First-principles data

Crystal, Space group, Method, "abs. cross section per particle volume (small sphere in water, 400–700 nm) [μm²/μm³]", "abs. cross section per particle volume (small sphere in water, 700–1350 nm) [μm²/μm³]"
cubic Ga3RuTb, "Pm-3m, cubic", r2SCAN, 13, 4.4